Computed values

* Ta4CoAs (space group P4/mcc): r2SCAN electrical resistivity of a square nanowire 8 nm wide at 300 K (r2SCAN) 97.8 μΩ cm
* Zr2NiGa3 (space group Cm): r2SCAN electrical resistivity of a square nanowire 8 nm wide at 300 K (r2SCAN) 56.4 μΩ cm